r2SCAN+rVV10 gives a free-standing (110) film of 6 cation layers cut from tetragonal (P42/nmc) ZrO2 (indexed on a 3.6 × 3.6 × 5.2 Å cell, with 2 × (O replaced by 2 F) on each face per 26 Å² cell) (remark: not checked against measurements; it may have no barrier to the lower form; only metastable) an in-plane surface stress τ in the direction of the 5.08 Å cell vector (positive in tension) of -0.19 N/m, a surface stress in the in-plane direction orthogonal to the 5.08 Å edge of the surface cell (positive values tensile) of -2.97 N/m and an absolute shear surface stress along the 5.08 Å lattice vector of 0.08 N/m.